A free-standing (101) slab, 1.19 nm thick, of MoSi2 (molybdenum disilicide) [#139] (12 atomic layers thick, terminated on each side by Si 0.99 Å above the next Mo plane before relaxation, ordered top-side N adsorption at 7.4×10¹⁴ atoms/cm²) was studied in PBEsol on rescaled r²SCAN geometries (remark: partly reconstructed from the ideal cut), where its density of states at the Fermi energy per conductor atom equals 0.457 states/(eV atom).

Randomly distributed In_Ta substitutional defects in Ta (tantalum) [#229] (N_defects/N_sites = 12.0/100) was studied in r²SCAN on PBEsol geometries, where its N(EF) equals 0.92 states/(eV atom).

Within r²SCAN on PBEsol geometries, randomly distributed W_Al substitutional defects in NiAl (nickel monoaluminide) [#221] (concentration 6% on the aluminum sublattice, 2.8 per 100 sites overall) is found to have a N(EF) of 0.42 states/(eV atom).

Within PBEsol + non-self-consistent spin-orbit coupling on rescaled r²SCAN geometries, a free-standing (110) slab, 0.42 nm thick, of Al3Zr (zirconium trialuminide) [#139] (D0_23 structure, 3-layer slab, both surfaces Al-terminated) (remark: partly reconstructed from the ideal cut) is found to have a N(EF) of 0.371 states/(eV atom).

A free-standing (100) slab, 1.03 nm thick, of OsSi (osmium monosilicide) [#221] (7 atomic layers, symmetric Si termination) was studied in PBEsol + non-self-consistent spin-orbit coupling on rescaled r²SCAN geometries (remark: functionals differ widely on its moments), where its N(EF) equals 0.694 states/(eV atom).

Randomly placed Ti atoms on Mo sites in Mo [Im-3m] (12.0 per 100 lattice sites) was studied in r²SCAN on PBEsol geometries, where its N(EF) equals 0.50 states/(eV atom).

Within RPBE on rescaled r²SCAN geometries, a free-standing (10-10) slab, 1.2 nm thick, of Al3Ir [#194] (10 atomic layers, symmetric Al termination) (remark: partly reconstructed from the ideal cut) is found to have a N(EF) of 0.349 states/(eV atom).

A free-standing (110) slab, 0.66 nm thick, of Os2Al3 [#139] (3-atomic-layer-thick film) was studied in PBEsol + non-self-consistent spin-orbit coupling on rescaled r²SCAN geometries, where its N(EF) equals 0.908 states/(eV atom).